Computed values

According to rev-vdW-DF2, cleavage of hydrogen from surface-bound CH2CHC, with CHCHC and H both staying adsorbed, on Mo3Si(110) terminated by silicon (remark: this method missed its lab check) has a barrier height from the adsorbed reactant to the transition state of 0.77 eV.
At the r²SCAN level, a nearest-neighbor Al_Ga–V_O pair in IGZO (space group P2/m, no. 10) (Ga and Zn ordered in rows, charge +2, C1 symmetry, local vibrational mode: the 3rd highest of 4, mostly of atoms other than the defect's Al) (remark: the structure may be metastable in r2SCAN; may lie within the host's longitudinal optical band) shows a fraction of the mode's kinetic energy on an O atom 1.76 Å from the defect's Al (larger fraction of 2 such atoms) of 0.39, a KE(O)/KE(mode) for O at 1.76 Å from defect Al (lower ratio of 2 such atoms) of 0.34, a modal KE fraction (O neighbour, 1.73 Å from defect Al) of 0.10, a mode kinetic energy fraction on the defect Al of 0.05 and a kinetic energy fraction of the mode localized on an O atom near the defect of 0.03.
At the r2SCAN+rVV10 level, B2H6 on an otherwise clean Ru(0001) surface (coverage 0.99 per nm², reacted: split into B2H5 (on Ru) and H (on Ru), 2 B-H bonds opened) shows an adsorption energy contribution from nonlocal vdW correlation of -0.42 eV.
At the r2SCAN on HSE06 geometries level, a N_O center in ordered Hf0.5Zr0.5O2 (space group Pc, no. 7) (polar orthorhombic phase, Hf and Zr in alternate (001) planes, charge 0, spin 1/2, on the O site with 2 Hf and 1 Zr at a mean 2.11 Å, about C1 symmetry, nucleus: O with 2 Zr at 2.13 to 2.26 Å and 2 Hf at 2.14 to 2.24 Å, 2.78 Å from the atom with the most spin) (remark: this charge is never the stable one) shows a ¹⁷O quadrupolar coupling constant CQ of -1.61 MHz and an integrated spin magnetization in the atom's Voronoi volume of 0.028 electrons.